HSE06 predicts that Cr3CoP6Te2O24 (P1) has a largest sphere-integrated Co moment magnitude of 2.51 μB, a largest sphere-integrated Cr moment magnitude of 2.47 μB and a largest sphere-integrated Te moment magnitude of 0.18 μB. HSE06 gives NiCu2Rb3Br8 (P2_1/m) a largest sphere-integrated Ni moment magnitude of 1.62 μB and a largest sphere-integrated Cu moment magnitude of 0.28 μB. HSE06 predicts that NiKCs2Br6 (P-3m1) has a largest sphere-integrated Ni moment magnitude of 1.46 μB. HSE06 gives CdMnBr4 (P2/m) a largest sphere-integrated Mn moment magnitude of 4.58 μB. HSE06 predicts that Hg2BaF8 (C2) has a largest sphere-integrated Hg moment magnitude of 0.35 μB and a largest sphere-integrated F moment magnitude of 0.19 μB. HSE06 predicts that manganese(II) metasilicate (MnSiO3) (C2/c) has a largest sphere-integrated Mn moment magnitude of 4.25 μB. HSE06 gives V2IBr3 (C2/m) a largest sphere-integrated V moment magnitude of 2.58 μB. HSE06 predicts that W2ZnCuSr4O12 (P4/m) has a largest sphere-integrated Cu moment magnitude of 0.80 μB.